DFT-r2SCAN run on CuIn3As2Te2 in P-4m2, Hg substituting for Cu, 1 in 4 (remark: doubtful) finished: energy of substitution = 0.44 eV
DFT (LDA) run on pyrite-type PbO2 in Pa-3, Hf substituting for Pb, 1 in 8 (remark: doubtful: it includes the strain energy of another functional's geometry) finished: energy of substitution = -8.06 eV
DFT-HSE06 run on Pt7Cu5 in C2, Ni substituting for Pt (site 3 of 5), 1 in 21 (remark: doubtful: it includes the strain energy of another functional's geometry) finished: energy of substitution = 0.39 eV
PET-OMat-S (machine-learned potential) run on Hf4S5Te3 in Pm, Sb_Te (site 3 of 3), 1 in 6 (remark: doubtful: it includes the strain energy of another functional's geometry) finished: energy of substitution = 1.54 eV
DFT-HSE06 run on B2 TiRu in Pm-3m, Cd substituting for Ti, 1 in 16 (remark: doubtful: it includes the strain energy of another functional's geometry) finished: energy of substitution = 2.35 eV
MACE-MPA-0 (machine-learned potential) run on MgCo2B2 in I4/mmm, In_Mg, 1 in 5 finished: energy of substitution = 1.45 eV
DFT-HSE06 run on NbTe4 in C2/c, Cd substituting for Nb, 1 in 6 (remark: doubtful: it includes the strain energy of another functional's geometry) finished: energy of substitution = 2.61 eV
DFT-HSE06 run on HfTi2SiO8 in Cmm2, Fe_Ti (site 2 of 2), 1 in 4 finished: energy of substitution = 6.21 eV
DFT-PBEsol run on SrTiSi2O7 in Cmcm, Sb substituting for Si, 1 in 8 finished: energy of substitution = 6.29 eV
DFT (LDA) run on In5GaP4Sb2 in Pm, Sn substituting for In (site 1 of 5), 1 in 10 (remark: doubtful: it includes the strain energy of another functional's geometry) finished: energy of substitution = 0.90 eV
TM run on VTi3C3N in R3m, As_N, 1 in 4 (remark: doubtful: it includes the strain energy of another functional's geometry) finished: energy of substitution = 4.90 eV
PET-OMat-S (machine-learned potential) run on Ti3Nb2Ge3 in P63/mcm, Ta substituting for Ti, 1 in 12 finished: energy of substitution = 0.67 eV
r2SCAN+SOC run on tetragonal SrCuO2, Te_Cu, 1 in 8 finished: energy of substitution = 0.48 eV
DFT-HSE06 run on Ga4Al4As7Sb in Cm, Ge_Al (site 4 of 4), 1 in 8 (remark: doubtful: it includes the strain energy of another functional's geometry) finished: energy of substitution = 2.03 eV
SOGGA run on SrCu2O3 in Pmmn, As_O (6-fold site), 1 in 24 (remark: doubtful: it includes the strain energy of another functional's geometry) finished: energy of substitution = 5.51 eV
SevenNet-l3i5 (machine-learned potential) run on Nb9Mo7 in Pm-3m, Cr_Mo (site 2 of 3), 1 in 14 finished: energy of substitution = 0.81 eV